Formula	Space group	System	Method	Remark	ΔE_sub [eV]
chalcopyrite CuAlS2	-	lead-for-aluminum substitution, on 1 of 8 sublattice sites	SCAN	doubtful: it includes the strain energy of another functional's geometry	3.47
Ba3V2O8	R-3m	Al substituting for V, 1 in 4	HSE06	doubtful: it includes the strain energy of another functional's geometry	5.27